At the detailed balance with unit sticking on optB88-vdW//rev-vdW-DF2 level, Mo(110) with adsorbed MoF3 (remark: the same calculation in rev-vdW-DF2 missed its lab check on binding energies; some starts fell apart, so it may be short-lived) shows a log10 of the desorption rate constant in s⁻¹ (200 °C) of -26.3, a log10 of the desorption rate constant in s⁻¹ (300 °C) of -18.6 and a log10 of the desorption rate constant in s⁻¹ (400 °C) of -13.2.